DFT results

Q: What does HSE06 on r2SCAN geometries give for a Ga atom (bonded to 4 O; 3.95 Å from the defect) at interstitial H (charge +1; as a hydroxyl; nearest metals Zn at 2.4 Å, In at 2.6 Å, In at 2.9 Å, In at 3.1 Å and Ga at 3.2 Å) in amorphous InGaZnO4 with a low mass density of 5.24 g cm⁻³ (remark: such values missed their lab check; a learned potential made the glass)?
A: The nuclear quadrupole coupling constant C_Q of ⁷¹Ga is 19.6 MHz.

Task: estimate the LAK on r2SCAN geometries result for a Ga atom (bonded to 5 O at 1.82 to 2.10 Å) in amorphous In-Ga-Zn-O (In:Ga:Zn = 2:1:3) (no defects, quench #1) (remark: such values missed their lab check; a learned potential made the glass).
Answer: nuclear quadrupole coupling constant C_Q of ⁷¹Ga 18.8 MHz

Task: estimate the r2SCAN meta-GGA result for a Ga atom (bonded to 4 O; 2.39 Å from the defect) at interstitial H (charge -1; as a hydroxyl; nearest metals Ga at 2.4 Å, Zn at 2.5 Å, Zn at 2.5 Å, Ga at 2.8 Å and In at 3.0 Å) in amorphous In-Ga-Zn oxide (In:Ga:Zn = 1:4:1) (remark: such values missed their lab check; a learned potential made the glass; it may ionize in a larger cell; metals trap two of the electrons, and in HSE06 such forms are almost never as stable as charge +1).
Answer: nuclear quadrupole coupling constant C_Q of ⁷¹Ga 12.0 MHz and EFG tensor asymmetry 0.40

Task: estimate the HSE06 on r2SCAN geometries result for a Ga atom (bonded to 5 O; 3.15 Å from the defect) at an O vacancy holding two H (charge 0; as two H on metals; the missing O was bonded to 1 In and 3 Ga; nearest metals Ga at 2.1 Å, Ga at 2.1 Å, In at 2.3 Å, Ga at 2.8 Å and In at 3.5 Å) in amorphous In-Ga-O with In:Ga = 1:5 (remark: such values missed their lab check; a learned potential made the glass).
Answer: nuclear quadrupole coupling constant C_Q of ⁷¹Ga 11.6 MHz

Task: estimate the LAK on r2SCAN geometries result for a Ga atom (bonded to 4 O at 1.81 to 1.86 Å) in amorphous Ga-Zn-O with Ga:Zn = 1:5 (no defects, quench #2) (remark: such values missed their lab check; a learned potential made the glass).
Answer: nuclear quadrupole coupling constant C_Q of ⁷¹Ga -12.2 MHz

Task: estimate the LAK on r2SCAN geometries result for a Ga atom (bonded to 4 O; 3.74 Å from the defect) at an O vacancy holding one H (charge -1; as H on metal; the missing O was bonded to 3 Ga; nearest metals Ga at 1.4 Å, Ga at 1.6 Å, Ga at 2.2 Å, Ga at 3.4 Å and Zn at 3.4 Å) in amorphous Ga-Zn-O with Ga:Zn = 2:1 (remark: such values missed their lab check; a learned potential made the glass; metals trap two of the electrons, and in HSE06 such forms are almost never as stable as charge +1).
Answer: nuclear quadrupole coupling constant C_Q of ⁷¹Ga 10.0 MHz

Task: estimate the r2SCAN meta-GGA result for a Ga atom (bonded to 5 O; 3.44 Å from the defect) at interstitial H (charge -1; as H on metal; nearest metals Zn at 1.6 Å, Zn at 1.7 Å, Ga at 2.8 Å, Zn at 3.3 Å and Ga at 3.3 Å) in amorphous In-Ga-Zn oxide (In:Ga:Zn = 2:1:2) (remark: such values missed their lab check; a learned potential made the glass; usually not the lowest form at this charge).
Answer: nuclear quadrupole coupling constant C_Q of ⁷¹Ga -15.6 MHz and EFG tensor asymmetry 0.40

Task: estimate the r2SCAN meta-GGA result for a Ga atom (bonded to 4 O; to 5 O without the defect; 2.80 Å from the defect) at interstitial H (charge +1; as a hydroxyl; nearest metals Ga at 2.4 Å, In at 2.5 Å, Ga at 2.6 Å, In at 2.7 Å and Ga at 2.8 Å) in amorphous In-Ga oxide (In:Ga = 1:2) (remark: such values missed their lab check; a learned potential made the glass; the sign means little, as η is near 1).
Answer: nuclear quadrupole coupling constant C_Q of ⁷¹Ga -19.8 MHz and EFG tensor asymmetry 0.91

Task: estimate the LAK on r2SCAN geometries result for a Ga atom (bonded to 4 O; 3.44 Å from the defect) at an O vacancy (charge +2; the missing O was bonded to 1 In and 3 Zn; nearest metals Zn at 2.0 Å, Zn at 2.3 Å, In at 2.4 Å, Zn at 2.6 Å and Zn at 3.3 Å) in amorphous In-Ga-Zn-O (In:Ga:Zn = 1:1:4) (remark: such values missed their lab check; a learned potential made the glass).
Answer: nuclear quadrupole coupling constant C_Q of ⁷¹Ga -12.8 MHz

Q: What does r2SCAN meta-GGA give for a Ga atom (bonded to 4 O; 3.58 Å from the defect) at an O vacancy holding one H (charge +1; as H on metal; the missing O was bonded to 1 In, 1 Ga and 2 Zn; nearest metals Ga at 1.7 Å, Zn at 2.1 Å, Zn at 2.3 Å, In at 2.8 Å and Ga at 3.5 Å) in amorphous In-Ga-Zn-O (In:Ga:Zn = 1:3:2) (remark: such values missed their lab check; a learned potential made the glass)?
A: The nuclear quadrupole coupling constant C_Q of ⁷¹Ga is 8.5 MHz and the EFG tensor asymmetry is 0.61.

Task: estimate the r2SCAN meta-GGA result for a Ga atom (bonded to 4 O and 1 H; to 4 O without the defect; 1.71 Å from the defect) at an O vacancy holding one H (charge -1; as H on metal; the missing O was bonded to 2 Ga and 1 Zn; nearest metals Ga at 1.7 Å, Ga at 1.9 Å, Zn at 2.4 Å, Ga at 2.6 Å and Ga at 3.7 Å) in amorphous In-Ga-Zn-O (In:Ga:Zn = 2:1:1) (remark: such values missed their lab check; a learned potential made the glass; the structure isn't a minimum in HSE06; metals trap two of the electrons, and in HSE06 such forms are almost never as stable as charge +1).
Answer: nuclear quadrupole coupling constant C_Q of ⁷¹Ga -11.2 MHz and EFG tensor asymmetry 0.65

Task: estimate the r2SCAN with semicore states result for a Ga atom (bonded to 5 O at 1.84 to 2.07 Å) in amorphous In-Ga oxide (In:Ga = 3:1) (defect-free, quenched sample 2) (remark: such values missed their lab check; a learned potential made the glass).
Answer: nuclear quadrupole coupling constant C_Q of ⁷¹Ga -16.2 MHz

Task: estimate the LAK on r2SCAN geometries result for a Ga atom (bonded to 5 O at 1.84 to 2.24 Å) in amorphous In-Ga-Zn-O (In:Ga:Zn = 2:2:1) (no defects, quench #6) (remark: such values missed their lab check; a learned potential made the glass).
Answer: nuclear quadrupole coupling constant C_Q of ⁷¹Ga 16.4 MHz

Q: What does LAK on r2SCAN geometries give for a Ga atom (bonded to 5 O; 3.81 Å from the defect) at interstitial H (charge +1; as a hydroxyl; nearest metals Ga at 2.5 Å, Ga at 2.5 Å, Zn at 2.5 Å, Zn at 2.5 Å and Ga at 2.6 Å) in amorphous Ga-Zn-O with Ga:Zn = 5:1 (remark: such values missed their lab check; a learned potential made the glass; includes a lasting rearrangement of the glass; the sign means little, as η is near 1)?
A: The nuclear quadrupole coupling constant C_Q of ⁷¹Ga is -9.3 MHz.

Q: What does HSE06 on r2SCAN geometries give for a Ga atom (bonded to 4 O; 3.05 Å from the defect) at an O vacancy (charge +2; the missing O was bonded to 3 Ga; nearest metals Ga at 2.0 Å, Ga at 2.1 Å, Ga at 2.7 Å, Ga at 3.0 Å and Ga at 3.0 Å) in amorphous Ga2O3 (remark: such values missed their lab check; a learned potential made the glass)?
A: The nuclear quadrupole coupling constant C_Q of ⁷¹Ga is 12.1 MHz.

Task: estimate the r2SCAN meta-GGA result for a Ga atom (bonded to 5 O at 1.83 to 2.14 Å) in amorphous In-Ga-Zn oxide (In:Ga:Zn = 1:2:1) (defect-free, quenched sample 4) (remark: such values missed their lab check; a learned potential made the glass).
Answer: nuclear quadrupole coupling constant C_Q of ⁷¹Ga -25.0 MHz and EFG tensor asymmetry 0.86

Q: What does r2SCAN with semicore states give for a Ga atom (bonded to 5 O at 1.86 to 2.27 Å) in amorphous In-Ga oxide (In:Ga = 2:1) (defect-free, quenched sample 2) (remark: such values missed their lab check; a learned potential made the glass)?
A: The nuclear quadrupole coupling constant C_Q of ⁷¹Ga is -17.2 MHz.

Q: What does LAK on r2SCAN geometries give for a Ga atom (bonded to 3 O and 1 H; to 4 O without the defect; 1.76 Å from the defect) at an O vacancy holding two H (charge +2; as one H on metal and a hydroxyl; the missing O was bonded to 2 Ga and 1 Zn; nearest metals Ga at 1.8 Å, Ga at 1.9 Å, Zn at 2.3 Å, Zn at 2.7 Å and Zn at 3.6 Å) in amorphous Ga-Zn-O with Ga:Zn = 1:2 (remark: such values missed their lab check; a learned potential made the glass)?
A: The nuclear quadrupole coupling constant C_Q of ⁷¹Ga is -32.9 MHz.

Task: estimate the LAK on r2SCAN geometries result for a Ga atom (bonded to 4 O; 2.53 Å from the defect) at interstitial H (charge -1; as H on metal; nearest metals In at 1.8 Å, Zn at 1.9 Å, In at 2.3 Å, Ga at 2.5 Å and Zn at 3.4 Å) in amorphous In-Ga-Zn-O (In:Ga:Zn = 5:1:3) (remark: such values missed their lab check; a learned potential made the glass; usually not the lowest form at this charge).
Answer: nuclear quadrupole coupling constant C_Q of ⁷¹Ga 12.2 MHz

Task: estimate the r2SCAN meta-GGA result for a Ga atom (bonded to 4 O; to 5 O without the defect; 1.84 Å from the defect) at an O vacancy (charge +2; the missing O was bonded to 1 Ga and 2 Zn; nearest metals Ga at 1.8 Å, Zn at 2.6 Å, Zn at 3.0 Å, Zn at 3.3 Å and Zn at 3.5 Å) in amorphous In-Ga-Zn-O (In:Ga:Zn = 1:3:6) (remark: such values missed their lab check; a learned potential made the glass; includes a lasting rearrangement of the glass).
Answer: nuclear quadrupole coupling constant C_Q of ⁷¹Ga -12.4 MHz and EFG tensor asymmetry 0.73

Q: What does LAK on r2SCAN geometries give for a Ga atom (bonded to 4 O; 3.67 Å from the defect) at interstitial H (charge -1; as a hydroxyl; nearest metals Ga at 2.4 Å, In at 2.6 Å, Zn at 2.7 Å, In at 2.7 Å and In at 2.9 Å) in amorphous In-Ga-Zn-O (In:Ga:Zn = 3:1:2) (remark: such values missed their lab check; a learned potential made the glass; metals trap two of the electrons, and in HSE06 such forms are almost never as stable as charge +1; includes a lasting rearrangement of the glass)?
A: The nuclear quadrupole coupling constant C_Q of ⁷¹Ga is 7.7 MHz.

Task: estimate the r2SCAN meta-GGA result for a Ga atom (bonded to 4 O; 2.21 Å from the defect) at interstitial H (charge -1; as H on metal; nearest metals Zn at 1.7 Å, Zn at 1.8 Å, Ga at 2.2 Å, Zn at 2.9 Å and Zn at 3.1 Å) in amorphous In-Ga-Zn-O (In:Ga:Zn = 1:1:2) (remark: such values missed their lab check; a learned potential made the glass; usually not the lowest form at this charge; includes a lasting rearrangement of the glass; the sign means little, as η is near 1).
Answer: nuclear quadrupole coupling constant C_Q of ⁷¹Ga -22.0 MHz and EFG tensor asymmetry 0.90

Q: What does r2SCAN meta-GGA give for a Ga atom (bonded to 4 O; 2.65 Å from the defect) at an O vacancy (charge 0; the missing O was bonded to 1 In and 3 Ga; nearest metals In at 1.5 Å, Ga at 1.6 Å, Ga at 2.7 Å, Ga at 2.7 Å and Ga at 3.1 Å) in amorphous In-Ga oxide (In:Ga = 1:1) (remark: such values missed their lab check; a learned potential made the glass; includes a lasting rearrangement of the glass)?
A: The nuclear quadrupole coupling constant C_Q of ⁷¹Ga is -22.1 MHz and the EFG tensor asymmetry is 0.81.